Calculated properties

crystal	symmetry	functional	result
GaPt2La2	Cmmm	r²SCAN	lanthanum 5d density of states at the Fermi energy per eV per lanthanum atom 0.83; lanthanum 4f density of states at the Fermi energy per eV per lanthanum atom 0.087; platinum 5d density of states at the Fermi energy per eV per platinum atom 0.15; gallium 4s density of states at the Fermi energy per eV per gallium atom 0.021; gallium 4p density of states at the Fermi energy per eV per gallium atom 0.58
NaLi3CoTeO6	C2	r2SCAN+U	magnetic moment 0.00 μB per atom
Rh3As2	P2_1/m	r²SCAN	Rh 4d orbital occupancy per atom 8.3; centroid of the occupied Rh 4d PDOS (EF = 0) -2.74 eV; As 4s orbital occupancy per atom 1.6; centroid of the occupied As 4s PDOS (EF = 0) -11.88 eV; As 4p orbital occupancy per atom 3.3; centroid of the occupied As 4p PDOS (EF = 0) -4.42 eV
ScNa2KCl6	R3	r2SCAN+rVV10 shifted to the HSE06 gap	RI (long-wavelength limit) 1.65; electronic contribution to the dielectric constant 2.71; real refractive index (589 nm) 1.67; Δn(λ → ∞) 0.002; birefringence at a wavelength of 589 nm 0.003; Abbe number 37
InZn2AuSr	I4mm	r²SCAN	ħω_p (intraband, unscreened) 5.60 eV; minimum principal-axis bare plasma energy ħω_p,min 5.26 eV; position of the lowest plasmon resonance 10.43 eV; plasmonic figure of merit −ε′/ε″ at 633 nm 0.67; solar absorptance αs (opaque) 32 %; visible light transmission (VLT) through a 10 nm film 26 %
PuSc2AgO8	C2/m	r²SCAN	mh* (∥ b) 1.6 m0; mh at 12° to the (001) plane normal 3.2 m0; effective hole mass along a direction 12° from the a axis 12 m0
PuTl3Sb2Te6	C2/m	r2SCAN+rVV10	convex hull distance ΔE_hull 9 meV per atom; cohesive energy (E_coh) 3.12 eV per atom; D_calc 7.56 g/cm³; heat of formation with spin-orbit effects included -0.458 eV per atom
La2Ir2Sn	Immm	r²SCAN	lanthanum 5d density of states at the Fermi energy per eV per lanthanum atom 0.52; lanthanum 4f density of states at the Fermi energy per eV per lanthanum atom 0.092; iridium 5d density of states at the Fermi energy per eV per iridium atom 0.69; tin 5s density of states at the Fermi energy per eV per tin atom 0.047; tin 5p density of states at the Fermi energy per eV per tin atom 0.68